[r2SCAN] InGaZnO4 (amorphous), O atom (bonded to 2 In and 1 Ga; 3.96 Å from the defect) at an O vacancy holding one H (charge -1; as H on metal; the missing O was bonded to 2 Ga and 1 Zn; nearest metals Ga at 1.9 Å, Zn at 2.1 Å, Ga at 2.7 Å, Ga at 3.1 Å and Zn at 3.4 Å) (remark: not checked against measurements; a learned potential made the glass; it may ionize in a larger cell; metals trap two of the electrons, and in HSE06 such forms are almost never as stable as charge +1; without the cell's charged background, about 0.2 eV higher per unit of positive charge; with the core hole its sign may differ): initial-state O 1s binding-energy shift (relative to its element's mean in the defect-free film) = -0.44 eV, initial-state O 1s binding-energy shift (relative to the same atom without the defect) = 0.03 eV
[PBEsol ΔSCF on r2SCAN+rVV10 geometries] (101)-oriented α-cristobalite SiO2 with a single-silanol surface concentration of 4.9 × 10¹⁴ cm⁻², Se atom (in C6H17HfN2Se; bonded to H and Hf; accepting an H bond from O) of the adsorbed product of the step O-Hf(NEtMe)3* + H2Se → O-Hf(NEtMe)2(SeH)* + HNEtMe (earlier: Hf(NEtMe)4 binds at O-H and loses NEtMe as HNEtMe), at a coverage of 0.61/nm² (remark: its lab check passed, but had no case like this; its calibration, in a metal, may not carry over; the product may have lower forms): core-level Se 3d5/2 binding energy (from the vacuum level of the adsorbate-free surface, calibrated to one measured line) = 59.72 eV
[optB88-vdW//r2SCAN+rVV10] bare Ru(0001) surface, reaction Ta(NtBu)(NMe2)3 → Ta(NtBu)(NMe2)2* + NMe2* (Ta(NtBu)(NMe2)3 = (tert-butylimido)tris(dimethylamido)tantalum) at a full inhibitor layer of aniline (bound by aniline → C6H6N* + ½ H2; 1.9 per nm²), simulation cell cross-section 1.57 nm² (remark: not checked against measurements): reaction energy (from the separated reactants to the adsorbed products) = -0.92 eV